Calculated properties

r²SCAN predicts that Pt2AlGe (Pmc21) has a shear modulus of 63 GPa and a Young's modulus of 167 GPa. r²SCAN gives monoclinic LaMnHfTiO6 (P2/c) (remark: the magnetic order is undecided) a magnetic moment of 0.00 μB/atom.